First-principles data

Mg3Pt2PdGa3 (P31m, No. 157), neutral antisite Ga on the Pt sublattice, pure-element reservoirs, 27-atom supercell | PBEsol | defect formation energy: 1.49 eV
Sr3Lu4O9 (R32, No. 155) | SevenNet-l3i5 (machine-learned potential) | elastic stiffness c44: 43.60 GPa | maximum zone-centre vibrational frequency of the computational cell: 655.3 cm^-1 | Poisson's ratio (Voigt–Reuss–Hill average): 0.290 | polycrystalline P-wave velocity: 5.080 km s⁻¹ | polycrystalline shear wave velocity: 2.763 km s⁻¹ | Debye temperature (elastic): 368.3 K
In2Ga3As4Sb (I-4m2, No. 119) | r2SCAN | cell volume per atom: 26.2 Å^3/atom
HfZrSnS6 (R3, No. 146), 2D sheet, layer count 1 | optB88-vdW (remark: doubtful: it includes the strain energy of another functional's geometry) | ΔH_f: -1.20 eV/atom